DFT results

- monoclinic Ga₂Li₅NaZn [Cm]: r2SCAN+D3(BJ) (remark: doubtful: it includes the strain energy of another functional's geometry) energy of mixing from Na6ZnGa2 and Li6ZnGa2 in the C2/m structure 13.27 meV/atom